Computed values

HSE06 + spin-orbit coupling run on C10H8AgN3O2 (space group P2/c), holes finished: peak relaxation-time-normalized power factor at room temperature = 15 ×10¹⁰ W/(m K² s), peak relaxation-time-normalized power factor at 600 K = 25 ×10¹⁰ W/(m K² s), peak relaxation-time-normalized power factor at 900 K = 32 ×10¹⁰ W/(m K² s)
r2SCAN + spin-orbit coupling run on CuZn2AlTe4 (space group I-42m), electrons finished: maximum PF/τ at room temperature with a Seebeck coefficient of at least 100 μV/K in magnitude = 5.0 ×10¹⁰ W/(m K² s), maximum PF/τ at 600 K with a Seebeck coefficient of at least 100 μV/K in magnitude = 55 ×10¹⁰ W/(m K² s)
r2SCAN + spin-orbit coupling run on MgCd2O3 (space group Cc), electrons finished: peak relaxation-time-normalized power factor at room temperature = 1.8 ×10¹⁰ W/(m K² s), peak relaxation-time-normalized power factor at 600 K = 5.1 ×10¹⁰ W/(m K² s), peak relaxation-time-normalized power factor at 900 K = 9.3 ×10¹⁰ W/(m K² s)
HSE06 + spin-orbit coupling run on ZrSe3 (zirconium selenide) (space group #11), electron carriers finished: maximum PF/τ at 600 K with a Seebeck coefficient of at least 100 μV/K in magnitude = 51 ×10¹⁰ W/(m K² s)
r2SCAN + spin-orbit coupling run on ZnGa2SiAs4 (space group I-42m), electrons finished: maximum PF/τ at room temperature with a Seebeck coefficient of at least 100 μV/K in magnitude = 4.8 ×10¹⁰ W/(m K² s), maximum PF/τ at 600 K with a Seebeck coefficient of at least 100 μV/K in magnitude = 42 ×10¹⁰ W/(m K² s)
HSE06 + spin-orbit coupling run on La2GeI2 (space group R-3m), holes finished: peak relaxation-time-normalized power factor at room temperature = 36 ×10¹⁰ W/(m K² s), peak relaxation-time-normalized power factor at 600 K = 58 ×10¹⁰ W/(m K² s), peak relaxation-time-normalized power factor at 900 K = 65 ×10¹⁰ W/(m K² s)
r2SCAN + spin-orbit coupling run on alpha-LiNbWO6, electron carriers finished: peak relaxation-time-normalized power factor at room temperature = 32 ×10¹⁰ W/(m K² s), peak relaxation-time-normalized power factor at 600 K = 51 ×10¹⁰ W/(m K² s), peak relaxation-time-normalized power factor at 900 K = 59 ×10¹⁰ W/(m K² s)
HSE06 + spin-orbit coupling run on Cu2MgSnTe4 (copper magnesium tin telluride) (space group #82), valence-band holes finished: peak relaxation-time-normalized power factor at room temperature = 5.1 ×10¹⁰ W/(m K² s), peak relaxation-time-normalized power factor at 600 K = 16 ×10¹⁰ W/(m K² s), peak relaxation-time-normalized power factor at 900 K = 32 ×10¹⁰ W/(m K² s)